| Formula | Symmetry | System | Theory | Remark | Result |
|---|---|---|---|---|---|
| ordered BiOBr₀.₅I₀.₅ | P4mm, No. 99 | 2D form, 1 layer | r2SCAN+D3(BJ) | - | mean NN distance 2.646 Å; thickness excluding van der Waals radii 5.931 Å; cell length a 3.944 Å |
| ordered Hf₀.₅Zr₀.₅N | P6̄m2, No. 187 | - | DFT-r2SCAN | - | cell length a 3.160 Å; c 5.454 Å; calculated density 10.48 g/cm³; mean NN distance 2.269 Å; shortest nearest-neighbor distance 2.261 Å |
| ZrS2Br2 | P-1 | sheet, 4 layers | r2SCAN+D3(BJ)-ATM | - | electron effective mass 3.34 m_0 |
| Sn₄Pd₁₁Al | Ama2, No. 40 | far pair | DFT-PBEsol | doubtful | pair interaction energy (negative = attractive) 0.568 eV |
| Sn₅Ge₃Si₄ | P3m1, No. 156 | neutral point defect Va_Si (site 1 of 4), 36-atom cell, from the pure elements | DFT-PBEsol | doubtful: a label or description may not fit the structure that was computed | formation energy E_f -0.17 eV |
| Cs₄Au₂AsBi | Amm2, No. 38 | point defect Sn_Bi, 1 in 4 | SOGGA | - | total spin moment per cell 1 μ_B; maximum local spin moment 0.193 μ_B |
| Rb3NbSe3Te | R3m | neutral Nb vacancy, 32-atom cell | DFT-HSE06 | - | calculated largest energy gap near the Fermi level 1.155 eV; calculated ε(lowest unoccupied) − ε(highest occupied) 1.155 eV; total spin moment per cell 1 μ_B; maximum local spin moment 0.369 μ_B |
| SnPbLi₂S₂Se₂ | C2, No. 5 | point defect P_S, 1 in 8 | DFT-PBEsol | - | total spin moment per cell 1 μ_B; maximum local spin moment 0.335 μ_B |
| Ca2Pd2Cu | Immm | (100) surface, 4.2 Å film | DFT-HSE06 | doubtful: it includes the strain energy of another functional's geometry | E_surf 0.96 J/m² |
| NaRbTeBr₆ | P312, No. 149 | neutral point defect Oᵢ, 27-atom cell, from the pure elements | DFT-PBEsol | - | formation energy E_f -0.15 eV |
| AlZn₂CaSi | Imm2, No. 44 | (0 1 0) facet, 12.3 Å film | DFT-HSE06 | doubtful | average DOS within approximately ±0.2 eV of the Fermi level 0.239 states/eV per atom |
| BiCu₄Mg | F4̄3m, No. 216 | point defect Mn_Cu, 1 in 16 | BLYP | doubtful | average DOS within approximately ±0.4 eV of the Fermi level 0.361 states/eV per atom |
| MoTaV₂S₈ | Imm2, No. 44 | - | optPBE-vdW | - | spin polarization ratio near the Fermi energy -17.66 %; maximum local spin moment 0.824 μ_B |
| Cu₂AgLa₈ | C2/m, No. 12 | (0 1 0) facet, 7.7 Å film | DFT-PBEsol | - | calculated energy band gap 0.00 eV |
| Al₅Ag₂ | I4/mmm, No. 139 | neutral point defect Nᵢ, 35-atom cell, Ag-rich | r2SCAN+rVV10 | doubtful: it includes the strain energy of another functional's geometry | formation energy E_f -1.23 eV |
| CaIrIn4 | Pmma | (001) surface, 22.3 Å film | PET-MAD-S 1.6 (machine-learned potential) | - | E_surf 0.90 J/m² |